Computed values

TlGe₃SbTe₅ (Cm, no. 8); r2SCAN+rVV10; density 6.61 g/cm³; energy above competing phases 41 meV/atom; cohesive energy 3.08 eV/atom
MgBe₂Te₃ (Cc, no. 9); r2SCAN; density 4.52 g/cm³; energy above competing phases 45 meV/atom; cohesive energy 3.31 eV/atom
Ba₂FeO₄ (P2₁/c, no. 14); r2SCAN; density 5.54 g/cm³; energy above competing phases 13 meV/atom; cohesive energy 5.31 eV/atom
Heusler Pd2HfAl (Fm-3m); r2SCAN; density 10.67 g/cm³; energy above competing phases -2 meV/atom; cohesive energy 5.37 eV/atom; states at Fermi level 0.55 per eV per atom
Ti2NbPb (P4/mmm); r2SCAN; density 8.75 g/cm³; cohesive energy 4.80 eV/atom; states at Fermi level 0.646 per eV per atom
Mn₄Co₅Ga (P4/mmm, no. 123); r2SCAN; density 8.37 g/cm³; energy above competing phases 60 meV/atom; cohesive energy 4.08 eV/atom; states at Fermi level 0.63 per eV per atom
Si₂Se (Cmcm, no. 63); r2SCAN; density 3.17 g/cm³; energy above competing phases 56 meV/atom; cohesive energy 4.16 eV/atom
BaCd₂Cl₆ (P-31m, no. 162); r2SCAN+rVV10; density 3.65 g/cm³; energy above competing phases 42 meV/atom; cohesive energy 3.34 eV/atom
MnNi6Al (P4/mmm); r2SCAN; density 8.15 g/cm³; energy above competing phases 8 meV/atom; cohesive energy 4.63 eV/atom; states at Fermi level 0.48 per eV per atom
InGeSe (R-3m, no. 166); optB86b-vdW; density 5.32 g/cm³; energy above competing phases 8 meV/atom
LaBO₃ (lanthanum orthoborate) (Pnma, no. 62); r2SCAN; density 5.30 g/cm³; energy above competing phases -69 meV/atom; cohesive energy 7.07 eV/atom [expt.: LaBO3 (high-temperature monoclinic, P21/m): density 5.06 g/cm³ (directly measured density)]
BaSrSiO₄ (P2₁/m, no. 11); r2SCAN+rVV10; density 4.85 g/cm³; energy above competing phases 76 meV/atom; cohesive energy 6.20 eV/atom
fergusonite samarium orthoniobate; r2SCAN; density 6.57 g/cm³; energy above competing phases -125 meV/atom
Sc₂Cr₃Si₄ (P4₁2₁2, no. 92); r2SCAN; density 4.56 g/cm³; energy above competing phases -13 meV/atom; cohesive energy 4.66 eV/atom; states at Fermi level 0.20 per eV per atom
PbNb6S8 (P-3); r2SCAN; density 6.19 g/cm³; energy above competing phases 10 meV/atom; cohesive energy 5.54 eV/atom; states at Fermi level 0.15 per eV per atom
C14 HfAl₂ (P6₃/mmc, no. 194); r2SCAN; density 7.56 g/cm³; energy above competing phases -52 meV/atom; cohesive energy 5.06 eV/atom; states at Fermi level 0.28 per eV per atom [expt.: density 7.532 g/cm³ (X-ray)]
HgCd₄Te₅ (R3m, no. 160); r2SCAN+rVV10; density 6.18 g/cm³; energy above competing phases 2 meV/atom; cohesive energy 2.30 eV/atom
Zr4NbTe4 (I4/m); r2SCAN+rVV10; density 7.29 g/cm³; energy above competing phases 12 meV/atom; cohesive energy 5.47 eV/atom; states at Fermi level 0.45 per eV per atom
Na₂Ni₇O₁₄ (P-1, no. 2); r2SCAN+U; density 4.23 g/cm³; energy above competing phases 47 meV/atom
Au3PSe4 (Pmn21); r2SCAN; density 7.88 g/cm³; energy above competing phases 144 meV/atom; cohesive energy 2.95 eV/atom
Mn₃Al₅ (P4/mmm, no. 123); r2SCAN; density 4.37 g/cm³; energy above competing phases 47 meV/atom; cohesive energy 3.69 eV/atom; states at Fermi level 0.32 per eV per atom
Nb₃MoRu (Cmcm, no. 63); r2SCAN+rVV10; density 9.60 g/cm³; energy above competing phases -11 meV/atom; cohesive energy 6.85 eV/atom; states at Fermi level 0.42 per eV per atom
K3BAs2 (C2/c); r2SCAN; density 2.48 g/cm³; energy above competing phases -27 meV/atom; cohesive energy 2.92 eV/atom [expt.: density 2.468 g/cm³ (monoclinic, calculated from X-ray cell)]
NdRuBr (P-3m1, no. 164); vdW-DF-cx; density 6.56 g/cm³; energy above competing phases 51 meV/atom; states at Fermi level 0.71 per eV per atom
ZrNi₃P₂ (C2/m, no. 12); r2SCAN; density 7.27 g/cm³; energy above competing phases 47 meV/atom; cohesive energy 5.32 eV/atom; states at Fermi level 0.48 per eV per atom
TmAgS₂ (I4₁md, no. 109); HSE06+D3; density 6.97 g/cm³; energy above competing phases 14 meV/atom
NbAuAl₂ (P4/mmm, no. 123); r2SCAN; density 8.74 g/cm³; energy above competing phases 176 meV/atom; cohesive energy 4.58 eV/atom; states at Fermi level 0.34 per eV per atom
DyCoGa5 (P4/mmm); r2SCAN; density 8.04 g/cm³; energy above competing phases -4 meV/atom; states at Fermi level 0.25 per eV per atom
Mg₁₄AlBi (P-6m2, no. 187); LDA; density 2.77 g/cm³; energy above competing phases 27 meV/atom; states at Fermi level 0.39 per eV per atom
YHf3N4 (Cmmm); r2SCAN; density 11.58 g/cm³; energy above competing phases 40 meV/atom; cohesive energy 7.20 eV/atom; states at Fermi level 0.26 per eV per atom
Y₂O₂S (diyttrium dioxide sulfide) (I4/mmm, no. 139); r2SCAN; density 4.77 g/cm³; cohesive energy 6.75 eV/atom [expt.: Y2O2S (P-3m1): density 4.9 g/cm³ (Tb-activated phosphor)]
Fe₄(PO₄)₃ (Cc, no. 9); r2SCAN+U; density 3.75 g/cm³; energy above competing phases 16 meV/atom